Computed values

Si-N bond breaking by H3PO4 (aqueous, SiO_xN_y cluster model Si(NHSiH3)(OSiH3)(OH)-NHSiH3), 3 further explicit waters, etchant at 1 mol/L, associative path
functional: ωB97M-V/C-PCM//B3LYP-D4
remark: this method missed its lab check
Gibbs energy of the reactant complex relative to the separated reactants (25 °C): 33.3 kJ/mol
Gibbs energy of the first transition state relative to the separated reactants (Si-O forms, 25 °C): 43.0 kJ/mol
Gibbs energy of the intermediate relative to the separated reactants (adduct, 25 °C): 9.7 kJ/mol
Gibbs energy of the second transition state relative to the separated reactants (Si-N breaks, 25 °C): 17.8 kJ/mol
Gibbs energy of the product complex relative to the separated reactants (25 °C): -21.2 kJ/mol

Si-Si bond cleavage in SiH2(SiH3)-SiH3 (a cluster model of silicon) by HF2⁻ in aqueous solution, 3 further explicit waters, etchant at 1 mol/L, associative path
functional: DLPNO-CCSD(T)/CBS//B3LYP-D4 plus ωB97M-V/SMD solvation
remark: this method missed its lab check
Gibbs energy of the reactant complex relative to the separated reactants (25 °C): 32.6 kJ/mol
Gibbs energy of the first transition state relative to the separated reactants (Si-F forms and 2 H transfers, 25 °C): 84.5 kJ/mol
Gibbs energy of the first intermediate relative to the separated reactants (adduct, 25 °C): 74.8 kJ/mol
Gibbs energy of the second intermediate relative to the separated reactants (with the bond broken and a new group on the center, 25 °C): 112.1 kJ/mol
Gibbs energy of the third intermediate relative to the separated reactants (with the bond broken and a new group on the center, 25 °C): 116.4 kJ/mol
Gibbs energy of the fourth transition state relative to the separated reactants (2 H transfers, 25 °C): 118.5 kJ/mol

aqueous oxidation of the Si-H bond of Si(SiH3)3-H (a cluster model of silicon) by H2O2 with H3O⁺, 3 further explicit waters, etchant at 1 mol/L, its parts already together, one-step oxidation
functional: ωB97M-V/SMD//B3LYP-D4
remark: this method missed its lab check
Gibbs energy of the reactant complex relative to the separated reactants (25 °C): 24.3 kJ/mol
Gibbs energy of the product complex relative to the separated reactants (25 °C): -383.0 kJ/mol

HF2⁻-mediated Si–N bond breaking in the Si(NHSiH3)(NH2)2-NH2 cluster model of silicon nitride in water, 3 further explicit waters, etchant at 1 mol/L, associative path
functional: PBE0-D3(BJ)/SMD//B3LYP-D4
remark: this method missed its lab check
Gibbs energy of the reactant complex relative to the separated reactants (25 °C): 11.9 kJ/mol
Gibbs energy of the first transition state relative to the separated reactants (Si-F forms, 25 °C): 33.9 kJ/mol
Gibbs energy of the intermediate relative to the separated reactants (adduct, 25 °C): -22.6 kJ/mol
Gibbs energy of the second transition state relative to the separated reactants (Si-N breaks, 25 °C): -9.0 kJ/mol
Gibbs energy of the product complex relative to the separated reactants (25 °C): -31.4 kJ/mol

In-As bond breaking by HCl(aq) in InAs modeled as an InCl2(H2O)-AsH2 cluster, 3 further explicit waters, etchant at 1 mol/L, its parts already together, a path on which the metal first binds the new group
functional: r²SCAN-D4/SMD//B3LYP-D4
remark: this method missed its lab check; includes the metal's uptake of water; the metal may hold too few waters
Gibbs energy of the reactant complex relative to the separated reactants (25 °C): 11.1 kJ/mol
Gibbs energy of the first transition state relative to the separated reactants (In-Cl forms, 25 °C): 26.0 kJ/mol
Gibbs energy of the first intermediate relative to the separated reactants (with the bond whole and a new group other than water on the metal, 25 °C): -14.8 kJ/mol
Gibbs energy of the second transition state relative to the separated reactants (H transfer, 25 °C): 31.1 kJ/mol
Gibbs energy of the second intermediate relative to the separated reactants (with the bond whole and a new group other than water on the metal, 25 °C): -5.2 kJ/mol
Gibbs energy of the product complex relative to the separated reactants (25 °C): 7.2 kJ/mol

the aqueous cleavage of the Si-O bond of SiH(SiH3)2-OH (a cluster model of silicon) by HF with H3O⁺, 3 further explicit waters, etchant at 1 mol/L, its parts already together, associative path
functional: LC-ωPBE-D3(BJ)/SMD//B3LYP-D4
remark: this method missed its lab check
Gibbs energy of the reactant complex relative to the separated reactants (25 °C): 27.6 kJ/mol
Gibbs energy of the first transition state relative to the separated reactants (Si-F forms and 3 H transfers, 25 °C): 43.1 kJ/mol
Gibbs energy of the intermediate relative to the separated reactants (adduct, 25 °C): 24.6 kJ/mol
Gibbs energy of the product complex relative to the separated reactants (25 °C): 7.2 kJ/mol

aqueous cleavage of the Ge-Ge bond of Ge(GeH3)(OH)2-GeH3 (a cluster model of germanium) by HF with HCl, 3 further explicit waters, etchant at 1 mol/L, its parts already together, associative path
functional: LC-ωPBE-D3(BJ)/SMD//B3LYP-D4
remark: this method missed its lab check
Gibbs energy of the reactant complex relative to the separated reactants (25 °C): 7.4 kJ/mol
Gibbs energy of the first transition state relative to the separated reactants (Ge-F forms and 3 H transfers, 25 °C): 24.3 kJ/mol
Gibbs energy of the first intermediate relative to the separated reactants (adduct, 25 °C): 7.4 kJ/mol
Gibbs energy of the second transition state relative to the separated reactants (Ge-Ge breaks and 2 H transfers, 25 °C): 157.9 kJ/mol
Gibbs energy of the second intermediate relative to the separated reactants (with the bond broken and a new group on the center, 25 °C): 139.7 kJ/mol
Gibbs energy of the third transition state relative to the separated reactants (2 H transfers, 25 °C): 145.9 kJ/mol

Si-O bond breaking by NH3(aq) in SiO2 modeled as a Si(OH)2F-OSiH3 cluster, 3 further explicit waters, etchant at 1 mol/L, associative path
functional: PBE0-D3(BJ)/SMD//B3LYP-D4
remark: this method missed its lab check
Gibbs energy of the reactant complex relative to the separated reactants (25 °C): 5.5 kJ/mol
Gibbs energy of the first transition state relative to the separated reactants (Si-N forms, 25 °C): 40.7 kJ/mol
Gibbs energy of the first intermediate relative to the separated reactants (adduct, 25 °C): 17.1 kJ/mol
Gibbs energy of the second transition state relative to the separated reactants (Si-O forms, 25 °C): 64.6 kJ/mol
Gibbs energy of the second intermediate relative to the separated reactants (adduct, 25 °C): 63.5 kJ/mol
Gibbs energy of the third transition state relative to the separated reactants (3 H transfers, 25 °C): 91.9 kJ/mol

the aqueous cleavage of the Si-O bond of SiF3-OB(OH)3⁻ (a cluster model of borosilicate glass) by H3PO4, 3 further explicit waters, etchant at 1 mol/L, associative path
functional: PBE0-D3(BJ)/SMD//B3LYP-D4
remark: this method missed its lab check
Gibbs energy of the reactant complex relative to the separated reactants (25 °C): -8.8 kJ/mol
Gibbs energy of the first transition state relative to the separated reactants (Si-O forms, 25 °C): 13.1 kJ/mol
Gibbs energy of the first intermediate relative to the separated reactants (adduct, 25 °C): 0.2 kJ/mol
Gibbs energy of the second transition state relative to the separated reactants (H transfer, 25 °C): 18.3 kJ/mol
Gibbs energy of the second intermediate relative to the separated reactants (adduct, 25 °C): 8.3 kJ/mol
Gibbs energy of the third transition state relative to the separated reactants (Si-O forms, 25 °C): 20.7 kJ/mol

aqueous cleavage of the Si-O bond of Si(OH)2-O in the ring Si(OH)2O(SiH2O)2 (a cluster model of strained SiO2) by water (helped by H3PO4), 3 further explicit waters, etchant at 1 mol/L, associative path
functional: r²SCAN-D4/SMD//B3LYP-D4
remark: this method missed its lab check
Gibbs energy of the reactant complex relative to the separated reactants (25 °C): 19.0 kJ/mol
Gibbs energy of the first transition state relative to the separated reactants (Si-O forms, 25 °C): 67.7 kJ/mol
Gibbs energy of the first intermediate relative to the separated reactants (adduct, 25 °C): 53.2 kJ/mol
Gibbs energy of the second intermediate relative to the separated reactants (adduct, 25 °C): 55.8 kJ/mol
Gibbs energy of the third transition state relative to the separated reactants (Si-O breaks and H transfer, 25 °C): 64.2 kJ/mol
Gibbs energy of the product complex relative to the separated reactants (25 °C): 3.8 kJ/mol

aqueous cleavage of the Ti-N bond of Ti(NH2)3-NHTi(NH2)3 (a cluster model of a nitrogen-rich nitride of Ti) by HF with H3O⁺, 3 further explicit waters, etchant at 1 mol/L, its parts already together, a path on which the metal first binds the new group
functional: PBE0-D3(BJ)/SMD//B3LYP-D4
remark: this method missed its lab check; includes the metal's uptake of water; the metal may hold too few waters; forms with a further bridge, which can be much lower, were left out
Gibbs energy of the reactant complex relative to the separated reactants (25 °C): -506.6 kJ/mol
Gibbs energy of the first transition state relative to the separated reactants (Ti-F forms, 25 °C): -479.1 kJ/mol
Gibbs energy of the first intermediate relative to the separated reactants (with the bond whole and a new group other than water on the metal, 25 °C): -547.8 kJ/mol
Gibbs energy of the second transition state relative to the separated reactants (2 H transfers, 25 °C): -441.7 kJ/mol
Gibbs energy of the second intermediate relative to the separated reactants (with the bond whole and a new group other than water on the metal, 25 °C): -482.0 kJ/mol
Gibbs energy of the product complex relative to the separated reactants (25 °C): -582.3 kJ/mol

Si-C bond-breaking step in wet etching of low-k SiCOH (modeled by the Si(OH)F2-CH3 cluster) by aqueous HF2⁻, 3 further explicit waters, etchant at 1 mol/L, associative path
functional: ωB97M-V/C-PCM//B3LYP-D4
remark: this method missed its lab check
Gibbs energy of the reactant complex relative to the separated reactants (25 °C): 19.9 kJ/mol
Gibbs energy of the first transition state relative to the separated reactants (Si-F forms, 25 °C): 31.5 kJ/mol
Gibbs energy of the first intermediate relative to the separated reactants (adduct, 25 °C): 19.1 kJ/mol
Gibbs energy of the second transition state relative to the separated reactants (Si-F forms and H transfer, 25 °C): 74.6 kJ/mol
Gibbs energy of the second intermediate relative to the separated reactants (adduct, 25 °C): 75.1 kJ/mol
Gibbs energy of the third transition state relative to the separated reactants (3 H transfers, 25 °C): 85.8 kJ/mol